Simulation summary

DFT-r2SCAN run on one hydrogen atom introduced into the amorphous Ta4N structure, in one simulation cell, at the highest saddle point of the most favorable long-range diffusion path, 1.89, 1.90 and 1.92 Å from neighboring Ta atoms (remark: a learned potential made the glass) finished: imaginary vibrational frequency of H in the fixed host (lowest of three modes) = 615 cm⁻¹, vibrational frequency of H in the fixed host (middle of three modes) = 1196 cm⁻¹, vibrational frequency of H in the fixed host (highest of three modes) = 1704 cm⁻¹